Calculated properties

When dicarbonyl(cyclopentadienyl)(ethyl)ruthenium adsorbed on a full inhibitor layer of butanethiol (bound by BuSH → C4H9S* + ½ H2; 5.6 per nm²), less one molecule per cell, on clean (100)-oriented TiN surface (1.78 nm² cell) is calculated with rev-vdW-DF2//r2SCAN+rVV10 (remark: not checked against measurements; its electronic state is in doubt; the reference layer relaxed to a lower form), the molecular adsorption energy (negative if bound) is -0.42 eV.
We ran transition-state theory on r2SCAN+rVV10 on bis(cyclopentadienyl)nickel adsorbed on a full inhibitor layer of aniline (bound by aniline → C6H6N* + ½ H2; 1.9 per nm²), less one molecule per cell, on bare ruthenium(0001) (1.57 nm² cell) (remark: not checked against measurements; with estimated vibrations) and found that its Arrhenius activation energy of molecular desorption (250 °C) is 3.47 eV, its log10 of the prefactor of molecular desorption in s⁻¹ (250 °C) is 19.5, its log10 of the rate constant of molecular desorption in s⁻¹ (150 °C) is -21.8, its log10 of the rate constant of molecular desorption in s⁻¹ (250 °C) is -13.9 and its log10 of the rate constant of molecular desorption in s⁻¹ (350 °C) is -8.5.
We ran transition-state theory on r2SCAN+rVV10 on bis(ethylcyclopentadienyl)ruthenium adsorbed on β-Si3N4(0001) covered with Cl (6.0 nm⁻²) and NH (6.0 nm⁻²) (1.50 nm² cell, gas at 10 Pa) (remark: not checked against measurements) and found that its log10 of the equilibrium fractional coverage by the intact molecule, ignoring reactions (250 °C) is -8.6.
When the reaction Si(nPr)Cl3 → Si(nPr)Cl2* + Cl* (Si(nPr)Cl3 = trichloro(propyl)silane) on amorphous HfO2 with 6.7 OH per nm² (1.19 nm² cell, gas at 10 Pa) is calculated with transition-state theory on rev-vdW-DF2//r2SCAN+rVV10 (remark: this method missed its lab check on sticking probabilities; a lower path may exist; includes a rearrangement of the surface; one patch of a glass that a learned potential made; other bonds change too; with estimated vibrations), the log10 of the rate constant of the reaction from the adsorbed state in s⁻¹ (250 °C) is 8.8.
We ran r2SCAN+rVV10 on bis(1-dimethylamino-2-propoxo)copper adsorbed on non-crystalline SiO2 with 4.1 surface OH groups per square nanometer (1.45 nm² cell) (remark: one patch of a glass that a learned potential made; the slab has a lower form) and found that its change in the cell's dipole moment on adsorption (positive if its positive end points outward) is 0.88 e Å, its zero-point correction to the adsorption energy is 0.02 eV and its harmonic entropy of adsorption (250 °C, 1 bar) is -232 J/(mol K).
We ran ωB97M-V//r2SCAN+rVV10 on the reaction GeCl4 → GeCl3* + Cl* (with one of the surface's OH pulled off it and onto the Ge, so that the unit has no bond to the surface) on non-crystalline Al2O3 with 7.2 surface OH groups per square nanometer (1.11 nm² cell) (remark: r2SCAN+rVV10 missed its lab check on barriers; a lower path may exist; includes a surface proton's move; one patch of a glass that a learned potential made; the saddle may be that of another motion; the slab has a lower form) and found that its activation barrier (from the adsorbed state) is 0.93 eV.
When the reaction [C6H6N]* + Ru(dmpd)2 → dmpd* + [C6H6N]Ru(dmpd) (Ru(dmpd)2 = bis(2,4-dimethylpentadienyl)ruthenium) at a full inhibitor layer of aniline (bound by aniline → C6H6N* + ½ H2; 5.4 per nm²) on bare copper(111) (1.48 nm² cell, gas at 10 Pa) is calculated with transition-state theory on rev-vdW-DF2//r2SCAN+rVV10 (remark: not checked against measurements; a surface atom is drawn up, over an unknown barrier; an inhibitor lifts off the surface, over an unknown barrier; from a constrained structure, not a true saddle; the final products' energy is unknown; with estimated vibrations), the log10 of the net rate per site in s⁻¹, ignoring competing reactions (150 °C) is -33.8, the log10 of the net rate per site in s⁻¹, ignoring competing reactions (250 °C) is -27.5 and the log10 of the net rate per site in s⁻¹, ignoring competing reactions (350 °C) is -23.2.
We ran RPBE//r2SCAN+rVV10 on the reaction C8H17S* + H2O → OctSH + OH* at a full inhibitor layer of 1-octanethiol (bound by OctSH → C8H17S* + ½ H2; 6.1 per nm²) on bare tungsten(110) (1.48 nm² cell) (remark: r2SCAN+rVV10 missed its lab check on layers' densities and losses; a higher saddle may lie on the way) and found that its transition-state energy (relative to the separated reactants) is 1.97 eV.
We ran HSE06-D3(BJ)//r2SCAN+rVV10 on the reaction Ge-H* + Si2H6 → Ge-SiH3* + SiH4 on dimerized Ge(100)-(2×1) surface saturated with one H atom per dimer atom (1.28 nm² cell) (remark: r2SCAN+rVV10 missed its lab check on barriers; other bonds change too) and found that its activation barrier (from the adsorbed state) is 2.10 eV and its transition-state energy (relative to the separated reactants) is 1.54 eV.
We ran transition-state theory on r2SCAN+rVV10 on the reaction HfCp(NMe2)3 → Hf(NMe2)3* + C5H5* (HfCp(NMe2)3 = (cyclopentadienyl)tris(dimethylamido)hafnium) on Mo(110)-(2×1)-O (0.5 ML, threefold hollow sites) (1.12 nm² cell, gas at 10 Pa) (remark: this method missed its lab check on sticking probabilities; a higher saddle may lie on the way; crowded by its periodic images; the saddle may be that of another motion; with estimated vibrations) and found that its log10 of the prefactor of the reaction from the adsorbed state in s⁻¹ (250 °C) is 14.7 and its log10 of the rate constant of the reaction from the adsorbed state in s⁻¹ (250 °C) is 2.9.
When the reaction Mo(CO)6 → Mo(CO)5* + CO on hydroxylated rutile SnO2(110), with 4.7 terminal OH and 4.7 bridging OH per nm² (1.29 nm² cell) is calculated with optB88-vdW//r2SCAN+rVV10 (remark: not checked against measurements; sensitive to the slab's thickness), the reaction energy (from the separated reactants to the adsorbed products) is 0.38 eV and the reaction energy (from the separated reactants to the separated products) is 0.34 eV.
When 3-hexyne adsorbed on bare cubic TaN(100), distorted (1.54 nm² cell) is calculated with transition-state theory on optB88-vdW//r2SCAN+rVV10 (remark: not checked against measurements; a structure isn't fully relaxed; its electronic state is in doubt; the ideal slab's distortion is peculiar to this cell), the Arrhenius activation energy of molecular desorption (250 °C) is 2.18 eV, the log10 of the rate constant of molecular desorption in s⁻¹ (150 °C) is -7.8, the log10 of the rate constant of molecular desorption in s⁻¹ (250 °C) is -2.8, the log10 of the rate constant of molecular desorption in s⁻¹ (350 °C) is 0.6 and the log10 of the rate constant of molecular desorption in s⁻¹ (450 °C) is 3.0.
We ran transition-state theory on r2SCAN+rVV10 on MoCl5 adsorbed on a full inhibitor layer of aniline (bound by aniline → C6H6N* + H*; 3.6 per nm²) on unpassivated (111)-oriented CoSi2 with a terminal Si-Co-Si trilayer (1.10 nm² cell, gas at 10 Pa) (remark: not checked against measurements; the adsorbed precursor is ionized, so this holds only at about one per cell; with estimated vibrations) and found that its log10 of the equilibrium fractional coverage by the intact molecule, ignoring reactions (400 °C) is -5.1.
We ran HSE06-D3(BJ)//r2SCAN+rVV10 on the reaction O-H* + Mo(cht)(CO)3 → O-Mo(CO)3(cht·H)* (Mo(cht)(CO)3 = tricarbonyl(cycloheptatriene)molybdenum) on a-WO3 with 4.1 OH/nm² (W native oxide model) (1.46 nm² cell) (remark: not checked against measurements; one patch of a glass that a learned potential made) and found that its reaction energy (from the separated reactants to the adsorbed products, with the surface annealed) is -1.36 eV.
When the reaction MoF5* + H2 → MoHF4* + HF on Cu2O(100) with a bridging-OH density of 5.6 nm⁻² (copper native-oxide model), holding the O-MoF5* left when MoF6 reacts with O-H* and releases HF (1.43 nm² cell) is calculated with r2SCAN+rVV10 (remark: other bonds change too; the precursor's own reaction is doubtful), the length of the new Mo-H bond in the product is 1.70 Å.